Simulation summary

formula	symmetry	functional	remark	result
Rb2OsO2F4	C2/m, No. 12	DFT (PBEsol)	-	G_VRH 12.32 GPa; modulus of elasticity (Hill average) 31.70 GPa; VRH Poisson's ratio 0.286; isotropic aggregate VP 2.795 km s⁻¹; aggregate shear-wave velocity VS 1.529 km s⁻¹
BaYSe2F	P4/mmm	PET-MAD-S 1.6+D3(BJ) (machine-learned potential)	-	G_VRH 33.22 GPa; modulus of elasticity (Hill average) 83.89 GPa; c11 126.9 GPa; c12 29.60 GPa; c13 15.05 GPa; c33 157.6 GPa
NbFePt2	P4/mmm	PET-OMat-S (machine-learned potential)	-	G_VRH 110.1 GPa; modulus of elasticity (Hill average) 268.2 GPa; c11 240.7 GPa; c12 113.8 GPa; c13 104.3 GPa; c33 306.5 GPa
ordered Ga0.25Al0.75P0.25Sb0.75	Pm, No. 6	DFT (PBEsol)	-	G_VRH 32.55 GPa; modulus of elasticity (Hill average) 82.54 GPa; VRH Poisson's ratio 0.268; Vickers hardness HV from an empirical formula 4.914 GPa; isotropic aggregate VP 4.913 km s⁻¹
CoPtNi	Imm2	EAM (force field)	-	G_VRH 56.77 GPa; modulus of elasticity (Hill average) 155.9 GPa; VRH Poisson's ratio 0.373; isotropic aggregate VP 4.409 km s⁻¹; aggregate shear-wave velocity VS 1.984 km s⁻¹; ΘD (elastic) 290.9 K
YAsO3	R3m, No. 160	MACE-MPA-0 (machine-learned potential)	-	G_VRH 21.68 GPa; modulus of elasticity (Hill average) 59.03 GPa; c11 132.1 GPa; c12 81.75 GPa; c13 47.60 GPa; c33 72.71 GPa
KScSeTe	R3m, No. 160	MACE-MPA-0 (machine-learned potential)	-	G_VRH 20.94 GPa; modulus of elasticity (Hill average) 52.14 GPa; c11 65.76 GPa; c12 17.47 GPa; c13 19.22 GPa; c33 63.70 GPa
NaGaGeO4	I-4, No. 82	SevenNet-l3i5 (machine-learned potential)	-	G_VRH 23.85 GPa; modulus of elasticity (Hill average) 61.68 GPa; c11 87.63 GPa; c12 32.32 GPa; c13 40.51 GPa; c33 54.51 GPa
Ti2Ge5C7	R3m, No. 160	PET-OMat-S+D3(BJ) (machine-learned potential)	-	G_VRH 90.90 GPa; modulus of elasticity (Hill average) 230.9 GPa; c11 330.6 GPa; c12 97.54 GPa; c13 77.85 GPa; c33 337.4 GPa
TiNbCo6	P4/mmm	SevenNet-0 (machine-learned potential)	-	G_VRH 58.30 GPa; modulus of elasticity (Hill average) 159.0 GPa; c11 247.0 GPa; c12 202.8 GPa; c13 160.0 GPa; c33 222.6 GPa
NbAlCo4	F-43m, No. 216	DFT (r2SCAN)	doubtful	G_VRH 23.92 GPa; modulus of elasticity (Hill average) 68.84 GPa; c11 210.3 GPa; c12 177.7 GPa; c44 30.89 GPa; VRH Poisson's ratio 0.439
Na5PS	P4/mmm, No. 123	SevenNet-l3i5 (machine-learned potential)	-	G_VRH 16.93 GPa; modulus of elasticity (Hill average) 42.03 GPa; c11 63.40 GPa; c12 3.48 GPa; c13 18.25 GPa; c33 38.57 GPa
Co4PtNi	P6/mmm, No. 191	EAM (force field)	-	G_VRH 61.76 GPa; modulus of elasticity (Hill average) 168.6 GPa; c11 340.4 GPa; c12 181.1 GPa; c13 109.3 GPa; c33 387.8 GPa
ordered CdSi0.5Ge0.5PBi	C2, No. 5	DFT (PBEsol)	-	G_VRH 20.42 GPa; modulus of elasticity (Hill average) 54.17 GPa; maximum zone-centre phonon frequency ω_max of the modelled cell 407.3 1/cm; CdGePBi–CdSiPBi mixing energy (I212121 endmembers as reference) -1.110 meV/atom; VRH Poisson's ratio 0.327; isotropic aggregate VP 3.561 km s⁻¹
MgZrIrNi	F-43m	PET-OMat-S (machine-learned potential)	-	G_VRH 40.18 GPa; modulus of elasticity (Hill average) 110.5 GPa; c11 168.9 GPa; c12 137.1 GPa; c44 73.35 GPa; VRH Poisson's ratio 0.375
ordered Cs0.5K1.5S	P-4m2, No. 115	PET-MAD-S 1.6 (machine-learned potential)	-	G_VRH 6.32 GPa; modulus of elasticity (Hill average) 17.02 GPa; c11 28.39 GPa; c12 16.07 GPa; c13 11.28 GPa; c33 32.96 GPa
delafossite PdCoO2	R-3m, No. 166	PET-OMAD-S (machine-learned potential)	-	G_VRH 86.30 GPa; modulus of elasticity (Hill average) 229.5 GPa; c11 325.8 GPa; c12 131.3 GPa; c13 146.9 GPa; c33 590.4 GPa
Na2SnF6	P-31m, No. 162	PET-MAD-S 1.6 (machine-learned potential)	-	G_VRH 25.03 GPa; modulus of elasticity (Hill average) 64.24 GPa; c11 71.09 GPa; c12 30.13 GPa; c13 41.89 GPa; c33 78.77 GPa
ordered Ga0.25Al0.75As0.25Sb0.75	R3m, No. 160	PET-OMat-S+D3(BJ) (machine-learned potential)	-	G_VRH 30.09 GPa; modulus of elasticity (Hill average) 76.68 GPa; c11 101.8 GPa; c12 36.60 GPa; c13 29.98 GPa; c33 112.5 GPa
Mg2TiRh4In	P4/mmm	DFT (PBEsol)	-	G_VRH 81.83 GPa; modulus of elasticity (Hill average) 211.0 GPa; c11 279.7 GPa; c12 98.85 GPa; c13 124.4 GPa; c33 248.5 GPa
Ca2V2O7	C2/m, No. 12	PET-MAD-S 1.6+D3(BJ) (machine-learned potential)	-	G_VRH 30.43 GPa; modulus of elasticity (Hill average) 80.79 GPa; VRH Poisson's ratio 0.327; isotropic aggregate VP 6.231 km s⁻¹; aggregate shear-wave velocity VS 3.157 km s⁻¹; ΘD (elastic) 431.7 K
ordered InP0.5As0.5	R-3m, No. 166	GFN1-xTB (tight binding)	-	G_VRH 16.65 GPa; modulus of elasticity (Hill average) 44.94 GPa; c11 60.22 GPa; c12 35.63 GPa; c13 37.30 GPa; c33 131.7 GPa
MgZrTiO5	Cmc21, No. 36	DFT (PBEsol)	-	G_VRH 64.81 GPa; modulus of elasticity (Hill average) 171.0 GPa; maximum zone-centre phonon frequency ω_max of the modelled cell 742.1 1/cm; MgTi2O5–MgZr2O5 mixing energy (Cmcm endmembers as reference) 14.02 meV/atom; VRH Poisson's ratio 0.319; isotropic aggregate VP 7.714 km s⁻¹
InSiCN	P3m1	PET-OMat-S (machine-learned potential)	-	G_VRH 106.3 GPa; modulus of elasticity (Hill average) 260.1 GPa; c11 290.8 GPa; c12 82.81 GPa; c13 66.76 GPa; c33 405.5 GPa